In the lab, Fe (Im-3m) shows an ordered moment of 2.2 μB (for Fe, polarized neutron diffraction).
Task: estimate the DFT (r2SCAN) result for α-Fe.
Answer: near-Fermi-level density of states (DOS, window half-width ≈ 0.2 eV) 0.737 states/eV per atom, average v$_{F}$ 4.467 10⁵ m/s, spin polarization ratio near the Fermi energy -66.53 % and max. atomic spin moment m$_{s}$ 2.778 Bohr magnetons

Task: estimate the PBE+U result for Na$_{2}$Ti$_{2}$VO$_{7}$ (space group P2$_{1}$/m).
Answer: V/N 12.4 Å^3/atom

Q: What does GFN1-xTB (tight binding) give for beta-Si$_{3}$N$_{4}$ (space group P6$_{3}$/m) (uniaxial strain ε = -1.2% along [1$\bar{1}$00])?
A: The direction-averaged hole mass m$_{h}$ (harmonic mean) is 1.685 m_e, the energy difference ΔE with respect to the unstrained lattice is 1.168 meV atom⁻¹ and the tension-positive uniaxial stress is -2.729 GPa.

Q: What does DFT-PBE give for TiWSi$_{4}$ (space group F222)?
A: The heat of formation is -0.43 eV/atom.

As measured, WS2 (P63/mmc) has a band gap of 1.4 eV (2H, bulk, indirect).
Task: estimate the HSE06@PBE result for WS2 (space group P63/mmc).
Answer: calculated E$_{g}$ 1.34 eV

Q: What does hybrid DFT (HSE06) give for cubic perovskite SnTiO$_{3}$?
A: The calculated minimum direct band gap is 2.054 eV.

Q: What does MACE-MPA-0 (machine-learned potential) give for ordered In$_{0.5}$Ga$_{0.5}$Sb (space group P3m1)?
A: The V/N is 32.9 Å^3/atom.

Q: What does PBEsol+D3(BJ) give for GaAlNP (space group R3m) (at 5 GPa)?
A: The V/N is 14.3 Å^3/atom.